DFT results

1. non-crystalline SiO2 with 4.1 F atoms per square nanometre, ligand transfer F* + AlCl3 → Cl* + AlFCl2, which hands Cl to a top Si atom (originally bonded to 3 O and 1 F), 1.45 nm² cell: RPBE//r2SCAN+rVV10 (remark: not checked against measurements; one patch of a glass that a learned potential made; the surface is metastable, as it has a lower form) pre-reaction adsorption energy, negative for a bound state 0.03 eV, ΔEr from isolated reactants to desorbed products 0.30 eV, ΔE_rxn (separated reactants → adsorbed products, before desorption) 0.26 eV, ΔE_des of the gaseous product 0.05 eV
2. Si(100)(2×1) with two H atoms per dimer (one on each Si), etch step (*Si)2(*SiH)SiH + I(g) → (*Si)2(*SiH)Si• + HI(g) (I• taking H), 1.18 nm² cell: r2SCAN+rVV10 (remark: not checked against measurements; the gas has taken charge in one state, which semilocal DFT tends to put too low; without the halogen atom's spin-orbit coupling) pre-reaction adsorption energy (negative = favorable) -0.53 eV